Calculated properties

Crystal  Symmetry  Case  Method  Volume [Å³ per atom]
BeZn4S5  I-4m2  +2.4% biaxial strain in the (001) plane  HSE06 hybrid DFT  19.1
Ta2V3Ge  R-3m  -  MACE-MPA-0 (machine-learned potential)  15.1